Simulation summary

r²SCAN predicts that La2Pd4Zn3Al [P-4m2, no. 115] has an absolute value of eQV_zz/h at the aluminum nucleus of 3.20 MHz and a highest nuclear quadrupole resonance frequency of aluminum of 0.960 MHz.